MgAg2Zn10 in Fmmm by r²SCAN -> plasma frequency 6.25 eV, rms Fermi velocity 9.54 ×10⁵ m/s, resistivity times mean free path 13.2 ×10⁻¹⁶ Ω m², lowest plasma frequency 5.60 eV, highest plasma frequency 7.05 eV, resistivity times mean free path along best axis 11.2 ×10⁻¹⁶ Ω m²